At the HSE06 level, Ru on Bi's site in Aurivillius-phase SrBi2Ta2O9 (Cmc21) shows a r_min(Ru–O), charge state q = +2 of 1.78 Å, an off-center displacement of Ru (charge state +2) of 0.51 Å, a r_min(Ru–O), charge state q = +1 of 1.86 Å, an off-center displacement of Ru (charge state +1) of 0.44 Å, a r_min(Ru–O), charge state q = 0 of 1.96 Å and an off-center displacement of Ru (charge state 0) of 0.41 Å.